Simulation summary

r2SCAN with HSE06 band edges gives Li_i in Cd2P6O17 in No. 14 (defect formation energy minimized over growth conditions) (remark: further charges may be stable; By its imaginary polar vibration the perfect crystal would distort at 0 K, and these numbers are for the undistorted form) a defect formation energy at mid-gap of 0.53 eV.
DFT (r2SCAN) predicts that the (0001) facet of TbAl2Si2 in No. 164 (terminated by Al over Si) has an isotropic surface stress f (tensile positive) of 1.5 N/m.
hybrid DFT (HSE06) predicts that interstitial H in RbZn2(BO3)Cl2 in R32 has a (+/−) CTL above the VBM of 3.85 eV and a (+/−) CTL below the CBM of 1.75 eV.
r2SCAN with HSE06 band edges predicts that Mg_Al in YAP (YAlO3) (defect formation energy minimized over growth conditions) (remark: further charges may be stable) has a defect formation energy at mid-gap of -0.87 eV.
r2SCAN with HSE06 band edges gives Mg on Sc's site in Sc2Se2S in C2/m (site 2d at 0 0.5 0.5) a (0/−) CTL above the VBM of 0.01 eV and a (0/−) CTL below the CBM of 1.52 eV.
r2SCAN+rVV10 gives MnTaS4 in No. 10 a monolayer total magnetic moment of 3.87 μB per formula unit, a layer thickness z_max − z_min from atomic coordinates of 2.85 Å, a monolayer strain on release from the crystal of 0.0 %, a repeat distance per layer in the bulk of 5.87 Å and a minimum interatomic separation between neighbouring layers of 3.58 Å.
r2SCAN+rVV10 with HSE06 band edges gives Li_Mg in ordered Mg0.5Zn0.5SnAs2 in No. 82 (defect formation energy minimized over growth conditions) an energy of formation for net charge 0 with the electron chemical potential at the VBM of 0.96 eV and an energy of formation for net charge -1 with the electron chemical potential at the VBM of 0.98 eV.
DFT (r2SCAN) gives the (10-2) facet of AgCu3F9 in No. 11 (terminated by 2 F over 2 F and AgF) a m_loc of the uppermost Cu sites of 0.80 μB.
r2SCAN+rVV10 with HSE06 band edges predicts that Sr_i in SrCa8As6 in No. 148 (remark: further charges may be stable) has a (2+/+) CTL above the VBM of 1.81 eV, a (2+/+) CTL below the CBM of 0.24 eV, a (+/0) CTL above the VBM of 1.99 eV and a (+/0) CTL below the CBM of 0.06 eV.
DFT (r2SCAN) predicts that the (001) facet of ZnC2O4 in No. 14 (terminated by O over O and C, from the bulk band edges) has an ionization energy of 7.8 eV.
DFT (r2SCAN) gives the (111) facet of ScZr3N in No. 221 (terminated by a half layer of N over ScZr3) a perpendicular relaxation of the outermost nitrogen atoms away from the slab's central plane of -1.11 Å.
hybrid DFT (HSE06) gives the (101) facet of AgCu2TaS4 in No. 111 (terminated by a half layer of AgCu over S, from the bulk band edges) an electron affinity χ of 3.3 eV.
r2SCAN+U gives a random alloy of LaTi0.5Rh0.5O3 in Pnma a volume of 13 A^3/atom.
r2SCAN+rVV10 gives the (101) surface of Ba7Bi3O2 in I4/mmm (ending in half a plane of Ba over BaO) an isotropic surface stress f (tensile positive) of 0.4 N/m.
r2SCAN with HSE06 band edges predicts that V_In in InNbO4 in No. 13 (defect formation energy minimized over growth conditions) (remark: further charges may be stable) has an energy of formation for net charge -3 with the electron chemical potential at the VBM of 10.39 eV.
r2SCAN+rVV10 predicts that BaCaNi3 in No. 156 has a layer thickness z_max − z_min from atomic coordinates of 4.62 Å, a monolayer strain on release from the crystal of 0.2 %, a repeat distance per layer in the bulk of 8.59 Å and a minimum interatomic separation between neighbouring layers of 4.53 Å.